Simulation summary

[r²SCAN+rVV10] ordered W0.75Mo0.25Se2 (space group No. 25), neutral selenium vacancy defect (Vac_Se) (site 4 of 4), 24-atom cell, from the pure elements (remark: doubtful: it includes the strain energy of another functional's geometry): formation energy = 3.23 eV
[BLYP] ordered MnZr0.5Ti0.5O3 (space group No. 146), neutral interstitial oxygen (O_i), 40-atom cell, from the pure elements (remark: doubtful: it includes the strain energy of another functional's geometry): formation energy = 0.01 eV
[r2SCAN meta-GGA] TiWAl6 (space group No. 12), neutral hydrogen in an interstitial position (H_i), 24-atom cell, from the pure elements (remark: doubtful: it includes the strain energy of another functional's geometry): formation energy = 0.64 eV
[DFT (PBE)] ordered PbZr0.5Ti0.5O3 (space group No. 38), neutral lead vacancy defect (Vac_Pb), 30-atom cell, from the pure elements (remark: doubtful: it includes the strain energy of another functional's geometry): formation energy = 3.61 eV
[DFT (PBE)] SnSi3 (space group C2), neutral Sn interstitial, 32-atom cell, Si-rich: formation energy = 0.86 eV
[PET-OMat-S (machine-learned potential)] Co3NiSi8 (space group No. 47), neutral silicon vacancy defect (Vac_Si) (next to 2 Co and 2 Ni), 24-atom cell, from the pure elements: formation energy = 1.78 eV
[r2SCAN meta-GGA] HfTi2N3 (space group P-3m1), neutral N vacancy (next to 6 Ti), 24-atom cell, from the pure elements: formation energy = 3.19 eV
[rev-vdW-DF2] CdI2-type FeI2, neutral iodine vacancy defect (Vac_I), 24-atom cell, I-rich: formation energy = 1.26 eV
[DFT (PBEsol)] CdZn3S4 (space group P3m1), neutral S interstitial, 32-atom cell, from the pure elements: formation energy = 1.83 eV
[PBE+D3(BJ)] ordered Ga0.5Al0.5N (space group No. 156), neutral nitrogen vacancy defect (Vac_N) (next to 4 Ga), 32-atom cell, from the pure elements (remark: doubtful: it includes the strain energy of another functional's geometry): formation energy = 3.61 eV
[PET-MAD-S 1.6 (machine-learned potential)] BiSb3Te6 (space group Cm), neutral Te vacancy (next to 2 Bi), 30-atom cell, from the pure elements (remark: doubtful: it includes the strain energy of another functional's geometry): formation energy = 1.03 eV
[DFT (PBEsol)] ZrO2 (space group No. 29), neutral oxygen vacancy defect (Vac_O) (3-fold site), 24-atom cell, Zr-rich: formation energy = 0.92 eV
[SevenNet-0 (machine-learned potential)] Sc3AlO6 (space group No. 146), neutral fluorine in an interstitial position (F_i), 40-atom cell, from the pure elements: formation energy = -0.20 eV
[DFT (PBE)] La3NbO7 (space group No. 63), neutral niobium vacancy defect (Vac_Nb), 44-atom cell, from the pure elements: formation energy = 16.50 eV
[DFT (PBE)] ordered In0.25Al0.75Sb (space group No. 25), neutral lithium in an interstitial position (Li_i), 32-atom cell, from the pure elements (remark: doubtful): formation energy = -0.05 eV
[r2SCAN meta-GGA] HfIr3 (space group Pm-3m), neutral O interstitial, 32-atom cell, Hf-rich: formation energy = 0.44 eV